Calculated properties

With r2SCAN+rVV10, we obtain for the Ba–Bi antisite pair in Ba2BiFeSe5 (Pnma, no. 62) (charge: 0) an E_f (close antisite pair) of 1.37 eV.

With r2SCAN with HSE06 band edges, we obtain for Cl_O in Hf3TiO8 (P-1, no. 2) (on the 2i (0.43, 0.66, 0.92) site) (remark: further charges may be stable) a PL band width W(300 K) for hole capture by the 0 state of 0.60 eV.

With r²SCAN, we obtain for a neutral V vacancy in V7S8 (P-1) (site 1a at 0 0 0, V-rich) a formation energy of 1.7 eV.

With r²SCAN, we obtain for the dilute limit of P doping in luberoite (Pt5Se4) (remark: it replaces Se; with a chemical potential of -0.84 eV for the replaced atom) a solution enthalpy referenced to the pure solute element of -1.06 eV.

Calculations on the (011) surface of Na2NiCrF7 (Imma) (ending in 2 F (out of 3 F) over F, from the bulk band edges) with r2SCAN+U yield an electron affinity χ of 3.4 eV.

With r2SCAN with HSE06 band edges, we obtain for Fe_Ga in α-GaN a number of unpaired electrons in the +2 charge state of 3, a number of unpaired electrons in the +1 charge state of 4, a number of unpaired electrons in the 0 charge state of 5 and a number of unpaired electrons in the -1 charge state of 4.

With r2SCAN with HSE06 band edges, we obtain for F_O in CaGe2O5 (P-1, no. 2) (2i, frac. coords. 0.07 0.93 0.25, growth conditions minimizing the defect's E_form) (remark: further charges may be stable) an E_f(q = +1, E_F = E_VBM) of -2.36 eV and an E_f(q = -1, E_F = E_VBM) of 6.69 eV.

Calculations on La on Hf's site next to La on Zr's site in HfZrO4 (Pc) (an ordered alloy) with HSE (remark: the host may rearrange around La_Hf–La_Zr(+2); the host may rearrange around La_Hf(+2); the host may rearrange around La_Zr(+2)) yield an association energy for Fermi level at the host's own trapped hole's level (> 0 is attractive) of 0.65 eV.